Simulation summary

Task: estimate the G0W0 with spin-orbit coupling result for RbLuO2 (space group R-3m, no. 166).
Answer: calculated band gap 5.65 eV

Task: estimate the Ziman's formula (on r²SCAN's electron-phonon coupling, with PBEsol's spin-orbit correction) result for Zr3Ta2C5 (space group R-3m).
Answer: relative increase in electron-phonon resistivity with temperature at room temperature in r²SCAN (spin-orbit correction included, if any) 0.454 % per K

Task: estimate the r²SCAN+rVV10 result for the (10-10) surface of SnB2O3F2 (space group P31m).
Answer: E_surf 0.64 J m⁻²

Task: estimate the r2SCAN result for Nb3Mo3Ge2 (space group R32, no. 155) (spin-orbit: if heavy).
Answer: r2SCAN square-wire resistivity ρ (w = 8 nm, T = 300 K, any SOC correction included) 65.3 uOhm cm